Simulation summary

monoclinic Ni₁₂PdPt₂ [No. 12] by PBE => volume per atom 12 Å3/atom